Computed values

C19H11Cl2N3O2S (P-1) by r²SCAN+rVV10 → shortest C–S distance 1.75 angstrom